Computed values

compound; space group; case; theory; remark; result
ordered PbS0.5Se0.25Te0.25; P2/m, #10; -1.5% biaxial (001) strain at constant perpendicular cell length; DFT (PBE); -; "E_strain 4.765 meV per atom; mean in-plane normal stress in the tension-positive convention -1.709 GPa"
LuInSi2O7; C2, #5; -; DFT (PBE); -; electron effective mass m* 0.44 m₀
La2ScAlO6; R-3, #148; uniaxial strain ∥ [1-100]: +0.5%; DFT (PBEsol); doubtful; hole eff. mass (directional harmonic avg.) 0.989 m₀
Zn3SeTe2; Imm2, #44; -; r2SCAN meta-GGA; -; electron effective mass m* 0.12 m₀
ordered InAl0.5Ga0.5O3; R3, #146; at a pressure of 6 GPa; GLLB-SC; -; calculated min. direct gap 4.524 eV
Sn2Sb2Te5; P1, #1; -; PET-MAD-S 1.6 (machine-learned potential); -; atomic volume 34 Å^3/atom
LaScAl2O6; I-42m; -; DFT (PBE); -; electron effective mass m* 1.37 m₀
ordered Sn0.25Si0.25Ge0.5; Pmm2, #25; at a pressure of 2 GPa; DFT (PBE); -; lowest zone-center optical phonon frequency (negative if imaginary) 61.76 cm⁻¹
Pb4CdSe3Te2; Cm, #8; -; GFN1-xTB (tight binding); -; lowest zone-center optical phonon frequency (negative if imaginary) 38.10 cm⁻¹
CrMoO6; P4/mmm; -; LAK; doubtful: it includes the strain energy of another functional's geometry; formation energy per atom -1.6 eV/atom
GaScO3; P3m1, #156; -; MACE-MPA-0 (machine-learned potential); -; lowest zone-center optical phonon frequency (negative if imaginary) 77.11 cm⁻¹
HfSi4C5; I-4, #82; -; DFT (PBEsol); -; "hole eff. mass (directional harmonic avg.) 1.239 m₀; G_VRH 105.9 GPa; Young's modulus (Voigt–Reuss–Hill average) 270.4 GPa; elastic stiffness c11 318.9 GPa; elastic stiffness c12 131.2 GPa"